At the r²SCAN level, the (11-20) surface of CaPtZn2 (space group R3m) (t_film = 8.7 Å) shows an average DOS within approximately ±0.2 eV of the Fermi level of 0.477 states/eV per atom.
At the GGA-PBEsol level, Sr2AlO4 (space group I4/mmm) shows an average DOS within approximately ±0.2 eV of the Fermi level of 1.050 states/eV per atom.
At the TM level, RhPtCu4 (space group P4/mmm) shows an average DOS within approximately ±0.2 eV of the Fermi level of 0.773 states/eV per atom.
According to r²SCAN+SOC, CaAuCuGe2 (space group I-4m2) has an average DOS within approximately ±0.2 eV of the Fermi level of 0.297 states/eV per atom.
At the MS-PBEl level, the (110) surface of Ca2LaY (space group P4mm) (t_film = 7.9 Å) shows an average DOS within approximately ±0.2 eV of the Fermi level of 1.247 states/eV per atom.
According to HSE, the (110) surface of Y2RhPd (space group Fm-3m) (t_film = 4.8 Å) (remark: doubtful) has an average DOS within approximately ±0.2 eV of the Fermi level of 0.472 states/eV per atom.
According to HSEsol, the (100) surface of AuCu2Zn (space group I-4m2) (t_film = 9.4 Å) (remark: doubtful) has an average DOS within approximately ±0.2 eV of the Fermi level of 0.203 states/eV per atom.
At the HSE level, a (110) slab of Pd2Au8Ag (approximately 8 Å thick, indexed in the ordered unit cell, with Cu on the outermost Au sites) shows an average DOS within approximately ±0.2 eV of the Fermi level of 0.234 states/eV per atom.
At the r²SCAN level, YHfNi2Al4 (space group Amm2) shows an average DOS within approximately ±0.2 eV of the Fermi level of 0.258 states/eV per atom.
At the GGA-PBEsol level, the (100) surface of CaRh2Al2 (space group P4/nmm) (t_film = 4.3 Å) shows an average DOS within approximately ±0.2 eV of the Fermi level of 0.605 states/eV per atom.
According to GGA-PBEsol, YGeBi (space group Cmcm) has an average DOS within approximately ±0.2 eV of the Fermi level of 0.391 states/eV per atom, a Voigt–Reuss–Hill shear modulus of 39.87 GPa, a polycrystalline Young's modulus (Hill) of 100.3 GPa, a Voigt-Reuss-Hill Poisson ratio ν_VRH of 0.259, a longitudinal wave speed c_L in a polycrystal of 3.839 km/s and an aggregate shear-wave velocity V_S of 2.191 km/s.
At the r²SCAN level, the (110) surface of Ba4Mg5La (space group P4/mmm) (t_film = 8.9 Å) shows an average DOS within approximately ±0.2 eV of the Fermi level of 1.185 states/eV per atom.
At the GGA-PBEsol level, NiAu2CuSn2 (space group Immm) shows an average DOS within approximately ±0.2 eV of the Fermi level of 0.424 states/eV per atom, a Voigt–Reuss–Hill shear modulus of 33.76 GPa, a polycrystalline Young's modulus (Hill) of 92.71 GPa, a Voigt-Reuss-Hill Poisson ratio ν_VRH of 0.373, a longitudinal wave speed c_L in a polycrystal of 3.715 km/s and an aggregate shear-wave velocity V_S of 1.672 km/s.
According to GGA-PBEsol, IrCo4Al5 (space group Cmmm) has an average DOS within approximately ±0.2 eV of the Fermi level of 0.452 states/eV per atom, a Voigt–Reuss–Hill shear modulus of 120.6 GPa, a polycrystalline Young's modulus (Hill) of 302.1 GPa, a Voigt-Reuss-Hill Poisson ratio ν_VRH of 0.253, a longitudinal wave speed c_L in a polycrystal of 6.768 km/s and an aggregate shear-wave velocity V_S of 3.894 km/s.
According to GGA-PBEsol, the (100) surface of Ti2Nb3N5 (space group C2/m) (10.2 Å film) has an average DOS within approximately ±0.2 eV of the Fermi level of 0.407 states/eV per atom.
At the HSE level, the (11-20) surface of BaSc2S3 (space group P-3m1) (t_film = 7.6 Å) shows an average DOS within approximately ±0.2 eV of the Fermi level of 0.449 states/eV per atom.
According to rMS-RPBEl, the (10-10) surface of Mg5Bi (space group P-62m) (t_film = 14.4 Å) has an average DOS within approximately ±0.2 eV of the Fermi level of 0.532 states/eV per atom.
According to GGA-PBEsol, the (100) surface of CaIrSn (space group P4/nmm) (t_film = 8.8 Å) has an average DOS within approximately ±0.2 eV of the Fermi level of 0.482 states/eV per atom.
According to GGA-PBEsol, the (100) surface of Pt2GeBi (space group Pbcm) (t_film = 7.8 Å) has an average DOS within approximately ±0.2 eV of the Fermi level of 0.562 states/eV per atom.
According to DFT-LDA, the (100) surface of LaAuInGa2 (space group Imm2) (t_film = 4.3 Å) has an average DOS within approximately ±0.2 eV of the Fermi level of 0.542 states/eV per atom.
At the HSE12s level, the (001) surface of NiTi (space group P2_1/m) (t_film = 4.6 Å) shows an average DOS within approximately ±0.2 eV of the Fermi level of 0.514 states/eV per atom.
At the PBEsol+SOC level, the (110) surface of FeCo4Al3 (space group P4/mmm) (t_film = 4.0 Å) shows an average DOS within approximately ±0.2 eV of the Fermi level of 1.249 states/eV per atom, a largest local magnetic moment (spin contribution) of 2.693 μB and a maximum magnitude of the site-projected orbital moment of 0.087 μB.
According to DFT-LDA, the (100) surface of BaMg5Au2 (space group Immm) (10.8 Å film) has an average DOS within approximately ±0.2 eV of the Fermi level of 0.555 states/eV per atom.
At the HSE level, PdTeSe (space group P21/m) shows an average DOS within approximately ±0.2 eV of the Fermi level of 0.363 states/eV per atom.
At the r²SCAN level, the (11-20) surface of Y2Cu6Al (space group P-3m1) (t_film = 10.7 Å) shows an average DOS within approximately ±0.2 eV of the Fermi level of 0.554 states/eV per atom.
According to HISS, the (10-10) surface of Y2ZrZn3 (space group P-3m1) (t_film = 8.4 Å) has an average DOS within approximately ±0.2 eV of the Fermi level of 0.728 states/eV per atom.
At the GGA-PBEsol level, the (100) surface of CsK2OsO4 (space group I-4m2) (t_film = 9.6 Å) shows an average DOS within approximately ±0.2 eV of the Fermi level of 0.619 states/eV per atom, a spin polarization near E_F of 97.67 % and a largest local magnetic moment (spin contribution) of 0.589 μB.
According to DFT-LDA, the (001) surface of PdPS (space group P2_13) (t_film = 5.8 Å) has an average DOS within approximately ±0.2 eV of the Fermi level of 0.404 states/eV per atom.
According to BEEF-vdW, the (10-10) surface of Sc6ZnBi2 (space group P-62m) (t_film = 20.2 Å) has an average DOS within approximately ±0.2 eV of the Fermi level of 1.557 states/eV per atom.
At the r²SCAN level, LaZr2Ir2 (space group I4/mmm) shows an average DOS within approximately ±0.2 eV of the Fermi level of 0.739 states/eV per atom.
According to optPBE-vdW, Sr2Ga2Ge (space group C2/m) has an average DOS within approximately ±0.2 eV of the Fermi level of 0.376 states/eV per atom.
According to r²SCAN, the (11-20) surface of Rh3Co4 (space group R3m) (6.5 Å film) has an average DOS within approximately ±0.2 eV of the Fermi level of 1.039 states/eV per atom, a spin polarization near E_F of -42.98 % and a largest local magnetic moment (spin contribution) of 2.236 μB.